Y2Ni4RuGa3 (P-4m2)
functional: r2SCAN
mean Bader charge (Y): 1.74 e
mean Bader charge (Ni): -0.61 e
mean Bader charge (Ru): -0.58 e
mean Bader charge (Ga): -0.15 e

Ra2MnAs2 (Ibam)
functional: r2SCAN+rVV10
mean Bader charge (Ra): 1.32 e
mean Bader charge (Mn): 0.74 e
mean Bader charge (As): -1.69 e

C12H12HoNaO12 (C2221)
functional: r2SCAN+rVV10
mean Bader charge (Na): 0.91 e
mean Bader charge (Ho): 2.30 e
mean Bader charge (H): 0.36 e
mean Bader charge (C): 0.64 e
mean Bader charge (O): -1.27 e

Yb2Mn2O7 (Fd-3m)
functional: r2SCAN+U
mean Bader charge (Yb): 2.17 e
mean Bader charge (Mn): 2.04 e
mean Bader charge (O): -1.20 e

Y3Ni2Sn2 (Immm)
functional: r2SCAN
mean Bader charge (Y): 1.64 e
mean Bader charge (Ni): -0.97 e
mean Bader charge (Sn): -1.49 e

Ti3NiIr2InAl2 (Amm2)
functional: r2SCAN
mean Bader charge (Ti): 1.45 e
mean Bader charge (Ni): -2.34 e
mean Bader charge (Ir): -2.59 e
mean Bader charge (In): -0.06 e
mean Bader charge (Al): 1.61 e

PdAg3Zn6 (P21/m)
functional: r2SCAN
mean Bader charge (Pd): -0.63 e
mean Bader charge (Ag): -0.27 e
mean Bader charge (Zn): 0.24 e

LaAg3Al2 (P6/mmm)
functional: r2SCAN
mean Bader charge (La): 1.45 e
mean Bader charge (Ag): -1.10 e
mean Bader charge (Al): 0.93 e